{"compound": "La2Pt4InSi3", "space_group": "P-4m2", "system": "neutral Pt vacancy (site 2 of 3), 30-atom cell", "method": "r2SCAN+SOC", "density of states N(E) averaged over approximately EF ± 0.4 eV [states/eV per atom]": 0.462}
{"compound": "CaMgSn6", "space_group": "P4/mmm, #123", "system": "Y_Ca, on 1 of 4 sublattice sites", "method": "BEEF-vdW", "density of states N(E) averaged over approximately EF ± 0.4 eV [states/eV per atom]": 0.483}